Computed values

BaZnAl3, (100) film, about 13 Å thick, with Ga for the outermost Zn by HISS => DOS near EF (about ±0.2 eV) 0.338 states/eV per atom
TaZrSi, (001)-oriented film, ~7 Å thick, indexed on the ordered crystal's axes, outermost Zr replaced by Ti by HSE06 hybrid DFT => DOS near EF (about ±0.2 eV) 0.567 states/eV per atom
ZnCaSi (11-20) (No. 194), 6.3 Å thick film by r2SCAN meta-GGA => DOS near EF (about ±0.2 eV) 0.422 states/eV per atom
InAgPd2Sc4 (No. 166) by rev-vdW-DF2 => DOS near EF (about ±0.2 eV) 0.691 states/eV per atom